anatase TiO₂(001) hydroxylated to 4.7 terminal OH groups/nm², Ti atom (in Br2HOTi; bonded to O and 2 Br, and to 2 O of the surface) of the adsorbed product of the step O-TiBr3* + H2O → O-TiBr2(OH)* + HBr (earlier: TiBr4 binds at O-H and loses Br as HBr), coverage = 0.78/nm2; r²SCAN ΔSCF on r²SCAN+rVV10 geometries (remark: its lab check passed, but had no case like this; the real surface's full reconstruction is left out; the product may have lower forms; less sure for a transition metal in a compound); binding energy offset of the titanium 2p3/2 photoemission peak from the substrate's own peak -0.62 eV; initial-state contribution to the Ti 2p3/2 core-level shift relative to the substrate peak -0.75 eV; final-state term of ΔE_B(Ti 2p3/2) relative to the substrate peak 0.13 eV